- V_O with 2 added H near the a-HfO2/a-InGaZn4O7 interface, 0.9 Å into the a-InGaZn4O7 from interface 2: TASK (remark: one site in one model; a metastable level in HSE06; the glass itself may hold the carrier; the passivant doesn't stay bonded at the defect; the defect moves or rebonds away from this site; includes a wider rearrangement of the stack; its depth differs with its charge; the same calculation in HSE06 missed its lab check) ε(+3/+2) − E_VBM, a-InGaZn4O7 0.06 eV
- O vacancy near the amorphous Al2O3/amorphous InGaZn4O7 interface, a-Al2O3 side, 0.1 Å from interface 1, local coordination 2 Al + 2 Zn: r2SCAN (remark: one site in one model; one charge is only metastable; a nearby site is lower; a lower state of another sort isn't counted; not converged with the cell's size; a lower structure may be missing; the same calculation in HSE06 missed its lab check) ε(+2/+1) − E_VBM, a-InGaZn4O7 2.27 eV, ε(+2/0) − E_VBM, a-InGaZn4O7 1.81 eV